Calculated properties

| formula | case | method | remark | overall reaction energy, normalised to the number of atoms removed [eV] |
|---|---|---|---|---|
| SrF2(111) | reaction Sr* + 2 F* + 2 SiBr4(g) → Sr vacancy + SrBr2(g) + 2 SiFBr3(g) at a top Sr atom (originally bonded to 7 F), 1.29 nm² cell | RPBE//r2SCAN+rVV10 | r2SCAN+rVV10 missed its lab check on which materials etch | 3.50 |